Calculations on Al2WO6 in P42/mnm, tetragonal with HSE06 yield a computed energy gap of 3.05 eV.

Calculations on OsBr2Cl6 in P21/c, monoclinic with HSE06 yield a computed energy gap of 1.55 eV.

Calculations on VOCl3 in Pnma, orthorhombic with r2SCAN+rVV10 yield a computed energy gap of 2.84 eV.

Calculations on FrPbAs in R3m with HSE06 yield a computed energy gap of 0.75 eV.

Calculations on Ba2La2Ge4O13 in C2/c, monoclinic with HSE06 yield a computed energy gap of 5.62 eV.

Calculations on RbPO3 in P21/c, monoclinic with HSE06 yield a computed energy gap of 6.80 eV.

With r2SCAN, we obtain for Ba2Sr3Ca7 in P2/m, monoclinic a computed energy gap of 0.00 eV.

Calculations on BiScTeO6 in P-31c with GW (G₀W₀@r2SCAN) yield a computed energy gap of 4.05 eV.

Calculations on Ti2Ni in I4/mmm, tetragonal with r2SCAN yield a computed energy gap of 0.00 eV.

With HSE06, we obtain for NaLiWS4 in Cmcm a computed energy gap of 2.38 eV.

With HSE06, we obtain for mixed-valence perovskite CsAuCl3 a computed energy gap of 0.98 eV.

Calculations on K5BiO5 in C2, monoclinic with HSE06 yield a computed energy gap of 2.48 eV.

With HSE06, we obtain for CsTlZnCl4 in P21/m, monoclinic a computed energy gap of 4.79 eV.

With HSE06, we obtain for NiGe3P4 in I-42m a computed energy gap of 0.34 eV.

With r2SCAN+U, we obtain for Ra2NiTaO6 in Fm-3m, cubic a computed energy gap of 0.00 eV.

Calculations on PuSbI6 in C2, monoclinic with HSE06 yield a computed energy gap of 2.62 eV.